Computed values

Within HSE12, the (100) face of ZrHf4C2N3 (space group C2/m, #12) (9.3 Å film) is found to have an average DOS within approximately ±0.2 eV of the Fermi level of 0.231 states/eV per atom. NbTa3Se8 (space group P-3m1, #164) was studied in DFT-r2SCAN, where its average DOS within approximately ±0.4 eV of the Fermi level equals 0.495 states/eV per atom. Within DFT-PBEsol, a neutral vacant indium site (site 1 of 2) in In2Cu2SiS6 (space group Cc, #9) (44-atom cell, from the pure elements) is found to have an E_form of 2.83 eV. Within r2SCAN+rVV10, a neutral vacant selenium site (site 2 of 2) in Pb8S4Se3Te (space group P-1, #2) (32-atom cell, from the pure elements) is found to have an E_form of 2.68 eV. Zn4MgSe4Te (space group Imm2, #44) was studied in DFT-HSE06, where its formation enthalpy equals -0.91 eV atom⁻¹. Chlorine on the oxygen site in AuY2P2O (space group C2/m, #12) (1 in 6) was studied in DFT-PBEsol, where its ΔE_sub equals 3.28 eV. The (110) surface of CaLaCuGa (space group F-43m) (7.7 Å film) was studied in DFT-PBEsol, where its average DOS within approximately ±0.2 eV of the Fermi level equals 0.722 states/eV per atom. Within DFT (LDA), Rh2ScSi2 (space group I4/mmm, #139) is found to have an average DOS within approximately ±0.2 eV of the Fermi level of 0.416 states/eV per atom. SnGeS2 (space group P21/c) was studied in rev-vdW-DF2, where its formation enthalpy equals -0.49 eV atom⁻¹. Zn2CuRh3 (space group Cmmm, #65) was studied in r2SCAN+SOC (remark: doubtful: it includes the strain energy of another functional's geometry), where its formation enthalpy equals -0.22 eV atom⁻¹. Within DFT-HSE06, a neutral vacant chlorine site in SnNaF2Cl (space group P2_1/m, #11) (30-atom cell, from the pure elements) is found to have an E_form of 3.20 eV. Within rSCAN, WTa2ZrC4 (space group I-4m2, #119) is found to have an average DOS within approximately ±0.4 eV of the Fermi level of 0.349 states/eV per atom. Within DFT-PBEsol, the (10-10) face of SnAuSc (space group P6_3mc, #186) (15.7 Å film) is found to have an average DOS within approximately ±0.2 eV of the Fermi level of 0.415 states/eV per atom. Within TM, the (100) face of Sn2BaTe3 (space group C2/c, #15) (14.0 Å film) is found to have a calculated direct gap E_g,dir of 1.060 eV. Bismuth on the tellurium site (site 3 of 7) in Sn2Ge6SeTe7 (space group P1, #1) (1 in 14) was studied in DFT-r2SCAN, where its calculated largest eigenvalue gap in the neighborhood of the Fermi level equals 0.278 eV and its calculated E_LUMO − E_HOMO equals 0.000 eV. A neutral Ti vacancy (site 3 of 5) in WTi5C4Si2 (space group P3m1) (48-atom cell) was studied in DFT-HSE06, where its average DOS within approximately ±0.4 eV of the Fermi level equals 0.206 states/eV per atom.